Calculated properties

vdW-DF gives ZnO (F-43m) an energy of formation of -1.7 eV/atom. Experiment gives ZnO (wurtzite, P63mc) a formation enthalpy of -350 kJ/mol (300 K).
PBE+D3(BJ) predicts that AgH2N (P4_2/ncm) (remark: without LO-TO splitting) has a top optical phonon of 3257 cm-1.